DFT results

Q: What does MACE-MPA-0 (machine-learned potential) give for Ba2AlBiO6 (Fm-3m)?
A: The formation energy per atom is -2.33 eV/atom.

Task: estimate the PET-OMat-S (machine-learned potential) result for BeCdHgSe3 (P3m1).
Answer: c44 18.00 GPa, ν (Hill average) 0.343, polycrystalline longitudinal sound velocity 3.458 km s⁻¹, polycrystalline transverse sound velocity 1.689 km s⁻¹ and Debye temperature from elastic wave velocities 191.2 K

Q: What does vdW-DF3-opt1 give for VW2 (C2/m)?
A: The density of states N(E) averaged over approximately EF ± 0.2 eV is 0.509 states/eV per atom.

Task: estimate the HSE06+D3 result for HgPtCl6 (C2/m).
Answer: theoretical minimum direct band gap 2.594 eV

Q: What does DFT (r2SCAN) give for SnSi2 (I4_1/amd) (biaxial ε∥ = -1.5%, (001) plane) (remark: without LO-TO splitting)?
A: The top zone-centre optical mode is 453 cm^-1.

Q: What does optB88-vdW give for BaIn2AgZn (I4mm)?
A: The cell volume per atom is 27.2 Å^3/atom.

Q: What does LC-ωPBE give for Ba2GeTe2F2 (P-4m2)?
A: The theoretical minimum direct band gap is 5.622 eV.

Task: estimate the CHGNet 0.3.0 (machine-learned potential) result for In3AlP2As2 (P3m1) (-4.5% [1-100] uniaxial strain, lateral dimensions fixed) (remark: without LO-TO splitting).
Answer: top zone-centre optical mode 274 cm^-1

Task: estimate the DFT (PBEsol) result for alpha-NaFeO2-type SrHfN2.
Answer: lowest ω_opt(Γ) (< 0 if imaginary) 101.9 cm^-1

Q: What does r²SCAN+rVV10 give for LaTiBN (P4/nmm) (cell parameters taken from LaRuBN)?
A: The theoretical energy gap is 0.00 eV.

Task: estimate the DFT (PBEsol) result for Y3BiO4Se2 (Amm2).
Answer: formation energy per atom -2.61 eV/atom

Task: estimate the DFT (PBEsol) result for Sr2CdO2Br2 (C2/m).
Answer: theoretical minimum direct band gap 3.304 eV

Task: estimate the DFT (r2SCAN) result for BaNb2O6 (C2/m) (-0.8% uniaxial strain along [001]).
Answer: elastic strain energy 0.417 meV/atom and uniaxial stress (+ tensile, − compressive) -1.077 GPa

Q: What does DFT (LDA) give for AlPSSe3 (P1)?
A: The theoretical energy gap is 1.42 eV.

Q: What does hybrid DFT (HSE06) give for TlIO3 (R3m)?
A: The cell volume per atom is 19.2 Å^3/atom.

Q: What does MACE-MPA-0 (machine-learned potential) give for Re5Ga (Cmmm)?
A: The lowest ω_opt(Γ) (< 0 if imaginary) is -30.34 cm^-1.